At the r2SCAN+rVV10 level, Zr₄TiZn (space group #65) shows a DOS within ~0.4 eV of EF of 1.219 states/eV per atom. At the GGA-PBEsol level, a manganese dopant on a copper site (Mn_{Cu}) (site 2 of 3) in Co₆NiCu₃ (space group #156) (Mn doping level: 16.7%) shows a DOS within ~0.4 eV of EF of 1.027 states/eV per atom, a spin polarization ratio near the Fermi energy of -40.74 %, a net spin magnetisation per cell of 17.77 μB and a highest spin moment of any atom of 1.641 μB. At the optB88-vdW level, a tungsten dopant on a molybdenum site (W_{Mo}) in ZrNbMo (space group #74) (W doping level: 25%) shows a DOS within ~0.4 eV of EF of 1.053 states/eV per atom. According to r2SCAN+D3(BJ), a neutral tin antisite on the arsenic site (Sn_{As}) in Y₁₀Sn₃As₃ (space group #189) (32-atom host supercell) has a DOS within ~0.4 eV of EF of 0.634 states/eV per atom.